Simulation summary

Compound & Space group & Theory & Bulk modulus B [GPa] \\
\hline
sodium tin sulfide (NaSnS2) & Imma & SevenNet-l3i5 (machine-learned potential) & 44 \\